Simulation summary

According to DFT-PBEsol, ZnAl2SnSb4 (space group I-42m) has a formation energy of -0.07 eV per atom.
At the DFT (LDA) level, MgAl2SeSTe2 (space group P1) (remark: doubtful: it includes the strain energy of another functional's geometry) shows a formation energy of -0.80 eV per atom.
According to PET-OMat-S (machine-learned potential), TiPtCuIn (space group F-43m) has a formation energy of -0.47 eV per atom.
According to vdW-DF-cx, Ge2Sn (space group P4/nmm) (remark: doubtful: it includes the strain energy of another functional's geometry) has a formation energy of 0.20 eV per atom.
According to DFT-PBEsol, Ca2WO5 (space group C2) has a formation energy of -2.77 eV per atom.
At the PET-OMAD-S (machine-learned potential) level, MgCu2Sn (space group Fm-3m) shows a formation energy of -0.07 eV per atom.
At the SevenNet-0 (machine-learned potential) level, Lu4SiGe3O14 (space group R-3m) shows a formation energy of -2.81 eV per atom.
According to DFT-r2SCAN, Li2MgBrCl3 (space group Amm2) has a formation energy of -2.04 eV per atom.
At the SevenNet-l3i5 (machine-learned potential) level, Ba4Si2Se3S5 (space group P1) shows a formation energy of -1.57 eV per atom.
At the MACE-MPA-0 (machine-learned potential) level, Ru2Co2Ni (space group P2/m) shows a formation energy of 0.16 eV per atom.
At the MS2 level, Ta3Ir (space group Pm-3n) shows a formation energy of -0.48 eV per atom.
At the DFT-PBEsol level, Ti3AlB (space group Pm-3m) shows a formation energy of -0.40 eV per atom.
At the DFT-PBEsol level, BaSr3Pd (space group I4mm) shows a formation energy of -0.27 eV per atom.
According to PET-OMAD-S (machine-learned potential), La2YAlN (space group P4/mmm) has a formation energy of -0.77 eV per atom.
According to DFT-r2SCAN, Ba2Rh2Si (space group R-3m) has a formation energy of -0.58 eV per atom.
At the DFT (LDA) level, AgAsO3 (space group C2/m) shows a formation energy of -1.09 eV per atom.